Computed values

When C on Si's site next to C on Si's site in beta-Si3N4 [P63/m] (charge +1, spin 1/2, about Cs symmetry, nucleus: N with 3 Si at 1.73 to 1.74 Å, 2.79 Å from the atom with the most spin, mean of 2 alike) is calculated with DD-PBE0 on HSE06 geometries, the isotropic part of the nitrogen-14 hyperfine tensor is 4.35 MHz, the b(¹⁴N) in A∥ = a + 2b is 2.72 MHz, the CQ(¹⁴N) is -2.04 MHz and the ∫(ρ↑ − ρ↓) dV over the atom's Voronoi cell is 0.045 electrons.